Simulation summary

## Ni3Te2Se4 (C2/m, No. 12), (110) slab, slab thickness = 14.4 Å
SOGGA results
density of states within about 0.2 eV of the Fermi level: 0.649 states/eV per atom

## SrAu2Ga (P63/mmc), (11-20) surface, 11.3 Å film
DFT-r2SCAN results
remark: doubtful
density of states within about 0.2 eV of the Fermi level: 0.571 states/eV per atom

## MgAuSb (F-43m, No. 216), (110) slab, slab thickness = 11.4 Å
r2SCAN+D3(BJ) results
density of states within about 0.2 eV of the Fermi level: 0.201 states/eV per atom

## TaMoS3Te (P2/m, No. 10), two-dimensional (2D) nanosheet, 1-layer-thick film
DFT (LDA) results
density of states within about 0.2 eV of the Fermi level: 0.562 states/eV per atom

## body-centered cubic V, (11-20) slab, slab thickness = 10.7 Å
DFT-HSE06 results
density of states within about 0.2 eV of the Fermi level: 1.069 states/eV per atom

## CoPtCu4 (P-3m1, No. 164), (10-10) slab, slab thickness = 4.5 Å
HSE12s results
density of states within about 0.2 eV of the Fermi level: 0.308 states/eV per atom
spin polarisation near the Fermi level: 2.67 %
largest spin moment on one atom: 2.040 μB

## HfZr2Rh3 (Immm, No. 71), (010) slab, slab thickness = 8.7 Å
DFT-r2SCAN results
density of states within about 0.2 eV of the Fermi level: 0.771 states/eV per atom

## ZrCrB (P4/nmm, No. 129)
DFT-PBEsol results
density of states within about 0.2 eV of the Fermi level: 0.618 states/eV per atom
shear modulus (Hill average): 96.41 GPa
Young's modulus (Hill average): 249.3 GPa
elastic constant C11: 285.3 GPa
elastic constant C12: 228.9 GPa
elastic constant C13: 111.9 GPa